RuNi<sub>2</sub>Cu<sub>3</sub> (Pm) by hybrid DFT (HSE06) -> DOS near E<sub>F</sub> (about ±0.4 eV) 0.529 states/eV per atom
Nb<sub>3</sub>CN<sub>2</sub> (P-6m2), point defect V<sub>Nb</sub><sup>0</sup> (site 3 of 3), calculated in a cell of 48 atoms by r²SCAN+SOC -> DOS near E<sub>F</sub> (about ±0.4 eV) 0.344 states/eV per atom
La<sub>2</sub>Rh<sub>3</sub>PtP<sub>4</sub> (C222), point defect Ru<sub>Rh</sub> (4-fold site), site fraction 1/9 by hybrid DFT (HSE06) -> DOS near E<sub>F</sub> (about ±0.4 eV) 0.314 states/eV per atom
MnIr<sub>2</sub>Ga (Fm-3m), point defect Cu<sub>Mn</sub>, site fraction 1/8 by BEEF-vdW -> DOS near E<sub>F</sub> (about ±0.4 eV) 0.592 states/eV per atom, spin polarization near the Fermi level 65.17 %, net μ<sub>spin</sub> per cell 28.3 μB, largest local magnetic moment (spin contribution) 3.449 μB
LaNiSb<sub>2</sub> (P4/nmm), point defect Al<sub>Ni</sub>, Al doping level: 12.5% by MN12-SX -> DOS near E<sub>F</sub> (about ±0.4 eV) 0.354 states/eV per atom
Ge<sub>3</sub>BiGaTe<sub>6</sub> (Cm) by optB86b-vdW (remark: doubtful: the average over energy may be far from the value at the Fermi level itself, and can even change the other way) -> DOS near E<sub>F</sub> (about ±0.4 eV) 0.364 states/eV per atom
SrFe<sub>2</sub>PAs (I4mm), point defect Sn<sub>As</sub>, site fraction 1/5 by DFT-PBEsol -> DOS near E<sub>F</sub> (about ±0.4 eV) 0.672 states/eV per atom
MnB2 (P6/mmm), Ga substituting for B, 1 in 16 by optB86b-vdW -> DOS near E<sub>F</sub> (about ±0.4 eV) 0.303 states/eV per atom, net μ<sub>spin</sub> per cell 0.001 μB, largest local magnetic moment (spin contribution) 2.161 μB
Pt<sub>4</sub>NiCu<sub>11</sub> (Fmmm), point defect Pt<sub>Cu</sub><sup>0</sup> (site 5 of 5), calculated in a cell of 32 atoms by hybrid DFT (HSE06) -> DOS near E<sub>F</sub> (about ±0.4 eV) 0.356 states/eV per atom
HfPd14Ag (P4/mmm) by hybrid DFT (HSE06) -> DOS near E<sub>F</sub> (about ±0.4 eV) 0.729 states/eV per atom
MoAl4 (Cm, No. 8), Bi at the Al position (site 1 of 7), Bi doping level: 8.33% by DFT (r2SCAN) -> DOS near E<sub>F</sub> (about ±0.4 eV) 0.294 states/eV per atom
Pt2CuAl6 (Immm), neutral Al-on-Cu antisite, 36-atom cell by DFT (r2SCAN) (remark: doubtful) -> DOS near E<sub>F</sub> (about ±0.4 eV) 0.366 states/eV per atom
NbVW2 (F-43m), Fe substituting for W (next to 4 V and 4 W), 25% Fe by optB88-vdW -> DOS near E<sub>F</sub> (about ±0.4 eV) 0.716 states/eV per atom
Mo<sub>2</sub>VO<sub>6</sub> (P4<sub>2</sub>/mnm), point defect Mo<sub>V</sub><sup>0</sup>, calculated in a cell of 36 atoms by r²SCAN+rVV10 -> DOS near E<sub>F</sub> (about ±0.4 eV) 0.378 states/eV per atom, spin polarization near the Fermi level 19.20 %, net μ<sub>spin</sub> per cell 7.366 μB, largest local magnetic moment (spin contribution) 1.311 μB
Au<sub>6</sub>Cu<sub>5</sub> (Immm), point defect Ag<sub>Au</sub> (next to 5 Au and 6 Cu), site fraction 1/18 by DFT-PBEsol -> DOS near E<sub>F</sub> (about ±0.4 eV) 0.284 states/eV per atom
yttrium tetraboride (P4/mbm), point defect Mo<sub>Y</sub>, site fraction 1/8 by HSEsol -> DOS near E<sub>F</sub> (about ±0.4 eV) 0.124 states/eV per atom
Sr5InGa5 (P-6m2) by HISS -> DOS near E<sub>F</sub> (about ±0.4 eV) 0.449 states/eV per atom
Al<sub>5</sub>BN<sub>3</sub>As<sub>3</sub> (P3m1), point defect B<sub>Al</sub><sup>0</sup> (site 1 of 5), calculated in a cell of 48 atoms by hybrid DFT (HSE06) -> DOS near E<sub>F</sub> (about ±0.4 eV) 0.093 states/eV per atom
InB<sub>5</sub>P<sub>3</sub>As<sub>3</sub> (Cm), point defect V<sub>As</sub><sup>0</sup> (next to 4 B), calculated in a cell of 36 atoms by hybrid DFT (HSE06) -> DOS near E<sub>F</sub> (about ±0.4 eV) 0.136 states/eV per atom
MoSi2-type Ti<sub>2</sub>Pd, point defect Al<sub>Ti</sub>, site fraction 1/18 by SG4 -> DOS near E<sub>F</sub> (about ±0.4 eV) 0.827 states/eV per atom
YCo<sub>2</sub>P<sub>2</sub> (P-3m1), point defect Bi<sub>P</sub>, site fraction 1/12 by DFT-PBEsol -> DOS near E<sub>F</sub> (about ±0.4 eV) 0.674 states/eV per atom
ordered Mg<sub>1.5</sub>Zn<sub>0.25</sub>Cd<sub>0.25</sub>IrSi (Cm) by optPBE-vdW -> DOS near E<sub>F</sub> (about ±0.4 eV) 0.226 states/eV per atom
Ba<sub>2</sub>Pd<sub>4</sub>AuGe<sub>3</sub> (P-4m2) by hybrid DFT (HSE06) -> DOS near E<sub>F</sub> (about ±0.4 eV) 0.412 states/eV per atom
Ir<sub>3</sub>ZnGa<sub>2</sub> (P4/mmm), point defect Mg<sub>Zn</sub>, site fraction 1/4 by hybrid DFT (HSE06) -> DOS near E<sub>F</sub> (about ±0.4 eV) 0.156 states/eV per atom